First-principles data

fluorine outdiffusion at the copper (110) surface, θ = 1.8 F atoms nm⁻², segregation from the preferred site 2.15–4.3 Å deep to the preferred surface site | RPBE on rescaled rev-vdW-DF2 geometries (remark: not checked against measurements; a whole plane shifted sideways, so it may depend on the slab's size; metastable, as a structure with a displaced host atom lies lower; the saddle leads to a state with a displaced host atom; not the effective barrier, as the route passes a lower minimum that would trap the atom) | saddle-point energy relative to the initial site, ZPE not included: 0.04 eV
nitrided SiO$_{2}$/4H-SiC (polar faces), C atom (bonded to 1 H at 1.09 Å, 1 C at 1.70 Å and 2 Si at 1.85 Å; 4.1 Å from the defect's centre; 0.1 Å into the amorphous SiO2 from the interface at the Si face (0001) of 4H-SiC) at an O vacancy with added 2 H (charge +2; 1.3 Å into the amorphous SiO2 from the interface at the Si face (0001) of 4H-SiC) in a stack | PBEsol ΔSCF on HSE06 geometries (remark: atoms' shifts narrowly missed their lab check; one small model of the interface; a final state kept from drawing electrons into an empty level) | ΔE$_{B}$(C 1s) relative to the same atom in the defect-free system: 2.10 eV | C 1s ΔBE, initial-state part (with defect minus without, same atom): 2.02 eV | C 1s chemical shift due to final-state effects, relative to the same atom in the defect-free system: 0.08 eV
inward diffusion of B at the Si-terminated hexagonal MoSi$_{2}$(10$\bar{1}$1) surface, B coverage 1.4 atoms/nm², from the most stable surface site to the most stable subsurface site up to 2.15 Å deep | RPBE on rescaled rev-vdW-DF2 geometries (remark: not checked against measurements) | overall energy barrier without zero-point correction: 1.22 eV
HfO2 (Pca21), W on Hf's site, net spin 2 μB at charge -2 and 1 μB at charge -3 | DD-r2SCAN (remark: one charge is never the lowest (negative U); such values missed their lab check) | lattice relaxation energy in charge state -2, starting from the relaxed structure of charge state -3: 1.33 eV | Huang–Rhys factor in charge state -2, starting from the geometry of charge state -3: 61 | effective phonon energy ħΩ in charge state -2, along the -2/-3 configuration coordinate: 18 meV | lattice relaxation energy in charge state -3, starting from the relaxed structure of charge state -2: 1.32 eV | Huang–Rhys factor in charge state -3, starting from the geometry of charge state -2: 65 | effective phonon energy ħΩ in charge state -3, along the -2/-3 configuration coordinate: 17 meV
F on O's site in amorphous In-Ga oxide (In:Ga = 1:1), at an O site originally bonded to Ga at 1.83 Å, In at 2.11 Å, In at 2.16 Å | HSE06 (relaxed in HSE06) (remark: a learned potential made the glass; not checked against measurements; one site in one model) | Fermi level, counted upwards from the conduction band minimum, at which the ion takes two electrons and parts into a neutral O vacancy and a distant ion (charge +1): 0.61 eV
3C-SiC (F-43m) with Mg on 6.25% of the Si sites (3.0×10²¹ cm⁻³), periodic array of neutral dopants, at the undoped r2SCAN lattice, no spin-orbit coupling | r2SCAN meta-GGA (remark: not checked against measurements; its carriers are neither clearly free nor bound; the valence band edge is ill-defined) | calculated first moment of the lowest minority-spin in-gap impurity band above the VBM: 0.08 eV | calculated bottom of the lowest-lying minority-spin impurity band within the bandgap, relative to the VBM: -0.11 eV | calculated lowest spin-minority gap impurity band, upper edge above the VBM: 0.70 eV | occupancy of the lowest minority-spin impurity band in the band gap: 91 % | localization on Mg of the lowest minority-spin impurity band in the gap: 6 % | projection of the lowest minority-spin in-gap impurity band onto the atoms adjacent to Mg: 51 %
a-InGaZnO$_{4}$ cooled at a rate of 3 × 10¹² K/s, O atom (neighbours Ga at 1.92 Å (which has 5 O), Zn at 1.97 Å (3 O), In at 2.30 Å (5 O), In at 2.37 Å (6 O); 3.67 Å from the defect) at an O vacancy (charge +2; the missing O was bonded to 1 In, 1 Ga and 1 Zn; nearest metals Zn at 2.3 Å, Zn at 2.8 Å, Ga at 3.0 Å, Ga at 3.0 Å and In at 3.2 Å) | LAK with a full core hole on r2SCAN geometries (remark: such values missed their lab check; a learned potential made the glass) | O K-edge XANES onset shift (same atom, with defect minus without): 0.14 eV | O K-edge absorption centroid shift relative to the same atom without the defect: -0.13 eV
polar orthorhombic (Pca21) Hf$_{0.25}$Zr$_{0.75}$O$_{2}$ with Sr on 6.25% of the cation sites and compensating vacancies on 3.12% of the O sites, unstressed, disorder represented by a single Zr$_{23}$Hf$_{7}$Sr$_{2}$O$_{62}$ quasirandom cell | r2SCAN+rVV10 | average volume per cation: 34.22 Å³ | avg. polar displacement of anions vs. ideal fluorite lattice sites: 0.279 Å
N dangling bond (two Si back-bonds) carrying added F in the interface region of Si$_{3}$N$_{4}$ on polar Al$_{0.25}$Ga$_{0.75}$N, d = 3.3 Å into a-Si$_{3}$N$_{4}$ from the metal-polar (0001) Al$_{0.25}$Ga$_{0.75}$N interface (#1) | TASK (remark: one site in one model; one charge is only metastable; the glass itself may hold the carrier; a lower structure may be missing; the passivant doesn't stay bonded at the defect; the defect moves or rebonds away from this site; a nearby site is lower; a lower state of another sort isn't counted; the same calculation in HSE06 missed its lab check) | thermodynamic charge-state transition energy (0/-1) from the valence band top of Al$_{0.25}$Ga$_{0.75}$N: 0.65 eV
Ge(111):H with one H on every atop site, band of the umbrella of CH3 bonded to Si (3 modes per cell) at the reacting site after the step Ge-H* + SiMe3(NMe2) → Ge-SiMe3* + HNMe2, A$_{cell}$ = 1.2 nm² | DFT (PBEsol) (remark: not checked against measurements; the product may have lower forms) | absolute IR intensity A per cell (E-field perpendicular to the surface): 2.0 km/mol
Ag atom dissolved interstitially in amorphous GeSe, defect charge +1, ensemble average over cells | DD-PBE0 on r2SCAN geometries (remark: not checked against measurements; a learned potential made the glass) | overall barrier to travel 10 Å from the most stable position: 0.58 eV
solid Zn4(C5H9O)4(Et)4 (C5H9O has SMILES [O-]CC1CCC1), 2 formula units per primitive cell of the I41/a molecular crystal | rev-vdW-DF2 | calculated density: 1.531 g cm⁻³ | lattice constant a: 16.772 Å | lattice constant c: 11.077 Å | wavenumber of the softest optical mode at Γ: 31 1/cm
diamond cubic Si, interstitial copper (Cu$_{\mathrm{i}}$), charge 0, spin 1/2, about Td symmetry, nucleus: Si with 4 Si at 2.36 to 2.39 Å and 1 Cu at 2.71 Å, 2.71 Å from the atom with the most spin, mean of 6 alike | r2SCAN on HSE06 geometries (remark: probably depends on the cell's size; the isotropic part lacks core polarization) | A$_{iso}$(²⁹Si): -20.5 MHz | anisotropic ²⁹Si hyperfine constant b (A∥ = a + 2b): -0.32 MHz
β-Si3N4(0001) with 6.0 NH2 and 6.0 NH per nm², band of the symmetric C-H stretch of CH3 bonded to N (mixed with the C-H stretch of CH2 bonded to C and N; one mode per cell) at the reacting site before the step N-Hf(NH2)(NEtMe)2* + NH3 → N-Hf(NH2)2(NEtMe)* + HNEtMe (earlier: Hf(NEtMe)4 binds at N-H and loses NEtMe as HNEtMe, then NH3 replaces the grafted group's NEtMe with NH2, releasing HNEtMe), 1.5 nm² cell | DFT (PBEsol) | average bond length for the stretching mode: 1.114 Å
isolated Co atom on Rh(111) precovered with 1/4 monolayer of C | transition-state theory on RPBE with PBEsol's prefactor (remark: not checked against measurements; the added element's arrangement is assumed) | surface-diffusion hop rate per path, lowest-barrier direction, 25 °C: 2.2e-12 s⁻¹ | surface-diffusion hop rate per path, lowest-barrier direction, 100 °C: 1.9e-07 s⁻¹ | surface-diffusion hop rate per path, lowest-barrier direction, 250 °C: 0.079 s⁻¹ | surface-diffusion hop rate per path, lowest-barrier direction, 400 °C: 100 s⁻¹
amorphous mixed oxide of indium, gallium and zinc in the atomic proportions 2:1:2, Ga atom (bonded to 4 O; 3.62 Å from the defect) at an O vacancy with one H 2.2 Å away (charge -1; as H on metal; the missing O was bonded to 2 In and 1 Zn; the metals nearest to the vacant site are Zn at 1.7 Å, In at 2.0 Å, In at 2.4 Å, Zn at 2.9 Å and Ga at 3.5 Å) | LAK on r2SCAN geometries (remark: such values missed their lab check; a learned potential made the glass; metals trap two of the electrons, and in HSE06 such forms are almost never as stable as charge +1) | NQCC C_Q for Ga-71: -18.0 MHz
Pt at the coincidence heterointerface of Cu(111) on Si-terminated 3C-SiC(111), solute on the most open Cu site, one per 0.72 nm², 13:9 cell match, 13.9° rotation, SiC strain -1.4% and -1.4% | r2SCAN meta-GGA (remark: not checked against measurements; an idealized interface, with no sites tried inside the SiC) | segregation energy ΔE$_{seg}$ from a bulk Cu substitutional site (negative if bound): -0.26 eV
single W adatom on the Ta(110) surface whose outermost layer is one-quarter Ge | DFT (PBEsol) (remark: the same calculation in r2SCAN+rVV10 missed its lab check on metal adatoms; the adatom is metastable, as it's lower once it enters or rearranges the surface; the clean slab's structure differs between functionals; the added element's arrangement is assumed) | adatom adsorption energy, E$_{ads}$ = E(slab+atom) − E(slab) − E(atom): -7.291 eV
AlN, layered hexagonal, buckling suppressed by constraint, cation-site dopants Ca (8.33%) and Zr (8.33%), Al$_{40}$Ca$_{4}$Zr$_{4}$N$_{48}$ SQS supercell, one configuration, coherent with wurtzite (0001) at +1% biaxial strain | HSE06 on r2SCAN+rVV10 geometries (remark: this method missed its lab check) | calculated E$_{g}$ (counting any defect levels): 2.6 eV
O vacancy near the interface of SiO$_{2}$ on Si$_{0.75}$Ge$_{0.25}$(001) strained to Si, 5.7 Å into the amorphous SiO2 from interface 1, total charge 0, reaction: Si-Si + HF → Si-F + H-Si | HSE06 hybrid DFT (remark: one path at one site in one model; an end point may not be fully relaxed; not checked against measurements) | activation energy for the reverse reaction, E$_{a}$,r: 3.87 eV
reaction Ir(hfac)(CO)2(g) + 15/2 N2O(g) → Ir(s) + 5/2 CF2O(g) + 9/2 CO2(g) + 15/2 N2(g) + HF(g), hfac: hexafluoroacetylacetonate | ωB97M(2) with measured sublimation enthalpies (remark: the same calculation in ωB97M-V missed its lab check) | ΔH$_{rxn}$(298 K): -23.17 eV
wurtzite AlN (P63mc), Sb on N's site, charge +3, spin 3/2, about C3v symmetry | PBEsol on HSE06 geometries (remark: the ground state is unsure) | total net spin on aluminum atoms: 0.53 electrons | total net spin on nitrogen atoms: 1.28 electrons | total net spin on antimony atoms: 1.19 electrons
non-crystalline GeSe, reaction Ge-Se + HCl → Ge-Cl + H-Se of one molecule with one Ge-Se bond, site selected as typical, Ge–Se distance 2.4 Å, first shell of 4 Se for the attacked Ge and 2 Ge for the leaving Se, Ge–Se–Ge = 98° | rev-vdW-DF2 on r2SCAN+rVV10 geometries (remark: the same calculation in r2SCAN+rVV10 missed its lab check on reaction energies; a learned potential made the glass) | Δ$_{r}$E relative to the infinitely separated molecule and glass, negative if exoergic: 0.77 eV
alpha-Al$_{2}$O$_{3}$, carbon–germanium defect pair (CO–GeAl), charge 0, spin 1/2, about C1 symmetry, nucleus: C with 1 Ge at 1.83 Å and 3 Al at 1.91 to 2.03 Å, part of the defect and with the most spin | PBEsol on HSE06 geometries | isotropic ¹³C hyperfine coupling constant: 42.6 MHz | axial component b of the carbon-13 hyperfine tensor (A∥ = a + 2b): 63.1 MHz | ∫(ρ↑ − ρ↓) dV over the atom's Voronoi cell: 0.703 electrons
amorphous indium zinc oxide with an atomic In:Zn ratio of 5:1, Zn atom (bonded to 4 O at 1.92 to 2.09 Å), quenched sample no. 3, free of defects | r2SCAN meta-GGA (remark: such values missed their lab check; a learned potential made the glass) | ⁶⁷Zn NQCC (C_Q): 23.1 MHz | asymmetry η$_{Q}$ of the quadrupole coupling tensor: 0.52
amorphous indium gallium oxide with an atomic In:Ga ratio of 1:5, O atom (bonded to 3 Ga; 2.02 Å from the defect) at interstitial H (charge +1; as a hydroxyl; nearest metals Ga at 2.4 Å, Ga at 2.5 Å, Ga at 2.7 Å, Ga at 2.7 Å and In at 3.5 Å) | r2SCAN meta-GGA (remark: such values missed their lab check; a learned potential made the glass; includes a lasting rearrangement of the glass) | ¹⁷O quadrupole coupling C_Q (eQV_zz/h): 4.79 MHz | asymmetry η$_{Q}$ of the quadrupole coupling tensor: 0.25
clean NiSi(010) surface (indexed in Pnma with b as the shortest axis), surface Si atom (bonded to 4 Ni and Si, and to C of the adsorbate; 0.2 Å above the adsorbate-free surface's top heavy atom) beside intact adsorbed HCHO, surface coverage 0.89 nm⁻² | r2SCAN+rVV10 (remark: the thin slab distorts; the surface is metastable, as it has a lower form) | smallest bond length d(Si–Ni): 2.30 Å | Si-Ni bond length (max): 2.44 Å | Si-Si bond distance: 2.46 Å | bond length between surface Si and adsorbate C: 1.95 Å
bare Ru(10-10), etch step O2(g) → 2 O (each on 2 Ru) (O2 breaking its O-O bond), 0.92 nm² cell | r2SCAN+rVV10 (remark: r2SCAN+rVV10's magnetism here may be an artefact) | zero-point energy contribution to the adsorption energy prior to reaction: 0.03 eV | zero-point energy correction to the reaction energy, from separated reactants to product: 0.04 eV
α-cristobalite SiO2(101) with 4.9 single silanols per nm², reaction O-AlMe2* + H2 → O-AlHMe* + CH4 (co-reactant's ligand exchange; following O-H* + AlMe3 → O-AlMe2* + CH4; the grafted Al is bonded to one O and one OH of the surface), 1.63 nm² cell | RPBE//r2SCAN+rVV10 (remark: not checked against measurements; includes a rearrangement after desorption) | desorption energy E$_{des}$ of the gaseous product: -0.62 eV
solid Fe2(C4H8S2)(CO)6 (C4H8S2 has SMILES CCC([S-])C[S-]), molecular crystal, space group P-1, 4 formula units per primitive cell, an ordered model of a disordered crystal | rev-vdW-DF2 | minimum intermolecular Fe–O distance: 4.03 Å
the reaction TiF4(g) + 4 SiH2Cl2(g) → TiSi2(s) + 2 SiF2(g) + 8 HCl(g) | rev-vdW-DF2 (remark: this method missed its lab check, putting depositions too far uphill) | electronic energy of reaction: 7.79 eV | free energy of reaction, ΔG$_{r}$, at 200 °C and a partial pressure of 1 bar for each gas: 4.49 eV | free energy of reaction, ΔG$_{r}$, at 300 °C and a partial pressure of 1 bar for each gas: 3.85 eV | free energy of reaction, ΔG$_{r}$, at 400 °C and a partial pressure of 1 bar for each gas: 3.21 eV
amorphous gallium zinc oxide with an atomic Ga:Zn ratio of 5:1, O atom (bonded to 2 Ga and 1 Zn; 1.94 Å from the defect) at interstitial H (charge -1; as a hydroxyl; nearest metals Ga at 2.5 Å, Zn at 2.5 Å, Ga at 2.6 Å, Ga at 2.7 Å and Ga at 2.9 Å) | r2SCAN meta-GGA (remark: not checked against measurements; a learned potential made the glass; metals trap two of the electrons; without the cell's charged background, about 0.2 eV higher per unit of positive charge; with the core hole its sign may differ) | initial-state chemical shift of the O 1s binding energy from its mean in the defect-free film: 0.11 eV | initial-state O 1s core-level binding energy shift relative to the same atom in the defect-free structure: 0.17 eV